zirconium nitride chloride (ZrNCl), Br-for-Cl substitution (Br_Cl) in a sheet, on 1 of 8 sublattice sites; MACE-MPA-0 (machine-learned potential); substitution energy 0.37 eV
B20 ruthenium monosilicide, Fe-for-Ru substitution (Fe_Ru), on 1 of 32 sublattice sites; DFT-PBEsol (remark: doubtful: it includes the strain energy of another functional's geometry); substitution energy 0.32 eV
MoSSe in P-6m2, Bi-for-Mo substitution (Bi_Mo) (next to 6 S), on 1 of 8 sublattice sites; r²SCAN+rVV10 (remark: doubtful: it includes the strain energy of another functional's geometry); substitution energy 5.52 eV
Y2InN3 in I4/mmm, Sn substituting for In, 1 in 5; MACE-MPA-0 (machine-learned potential); substitution energy 0.22 eV
pyrite-type platinum diantimonide, Cu-for-Pt substitution (Cu_Pt), on 1 of 8 sublattice sites; DFT-r2SCAN; substitution energy 2.19 eV
CaC2-type barium peroxide, Sr-for-Ba substitution (Sr_Ba), on 1 of 8 sublattice sites; DFT-PBEsol; substitution energy 0.13 eV
Ge₃Si₅ in P3m1, P-for-Si substitution (P_Si) (site 1 of 5), -3% biaxial strain in the (0001) plane, 1/20 doping; DFT-r2SCAN (remark: doubtful: it includes the strain energy of another functional's geometry); substitution energy 0.38 eV
aluminum diboride (AlB₂) in P6/mmm, Fe-for-Al substitution (Fe_Al), on 1 of 8 sublattice sites; SevenNet-0 (machine-learned potential); substitution energy -1.02 eV